Simulation summary

* CoCr₆Nb₂NiV₂ (space group P2/m, monoclinic): MACE-MPA-0 (machine-learned potential) atomic volume 13.0 Å³ per atom
* HfNi₃P₄PdTi₂ (space group Pm, monoclinic), under biaxial strain of -1% in the (001) plane: hybrid DFT (HSE06) calculated electronic band gap 0.00 eV
* S₃Se₂SnZn₄ (space group Imm2, orthorhombic): WC (remark: doubtful: it includes the strain energy of another functional's geometry) E_f -0.58 eV per atom
* AsBrCl₂Mn₃ (space group Pm, monoclinic), -1.5% (010) biaxial strain, out-of-plane dimension fixed: DFT (r2SCAN) DOS near EF (about ±0.2 eV) 0.484 states/eV per atom, degree of spin polarisation around EF -81.35 %, largest local spin magnetic moment μ_spin 4.450 Bohr magnetons
* Y4Co3Pt (space group P4/mmm): hybrid DFT (HSE06) (remark: doubtful: it includes the strain energy of another functional's geometry) E_f -0.60 eV per atom
* Sr2Pt4Ga3Al (space group P-4m2), +1% uniaxial strain along [001]: DFT (r2SCAN) cell length a 4.221 Å, unit-cell parameter c 10.98 Å, crystal density 10.11 g/cc, nearest-neighbor distance averaged over all atoms 2.692 Å, minimum first-shell distance around Al 2.552 Å, distance from Al to its farthest first-shell neighbor 2.552 Å
* InRh₂Ta₂ (space group I4/mmm, tetragonal): DFT (PBEsol) DOS near EF (about ±0.2 eV) 0.772 states/eV per atom
* Ag₂CrFS₂ (space group P3̄m1, trigonal), ↑↑↓↓: M06-SX calculated electronic band gap 1.78 eV
* AgLaO₈W₂ (space group I4̄, tetragonal), uniaxial strain ∥ [110]: +1%: DFT (PBEsol) energy difference ΔE with respect to the unstrained lattice 0.216 meV per atom, applied uniaxial stress (σ > 0 for tension) 0.637 GPa
* Co₄Fe₄Ge₃Si (space group P1̄, triclinic): DFT (r2SCAN) (remark: doubtful: this method may have relaxed the cell to another structure than the given one) magnetization M 1.21 μB per atom
* BaCoRhSiSn (space group Imm2, orthorhombic): DFT (r2SCAN) E_f -0.51 eV per atom
* Hf₂O₈PbZr (space group P4̄2m, tetragonal): mBEEF calculated electronic band gap 2.90 eV
* AgHf₂Pd₃ (space group P4mm, tetragonal): DFT (PBEsol) atomic volume 16.8 Å³ per atom
* CuO₆TaV (space group P1, triclinic): hybrid DFT (HSE06) (remark: not the ground state) magnetization M 0.11 μB per atom
* Au₃BiIn (space group P3m1, trigonal): OFR2 E_f -0.06 eV per atom
* AgZr3C2 (space group P63/mmc): PET-OMat-S (machine-learned potential) bulk modulus B 130 GPa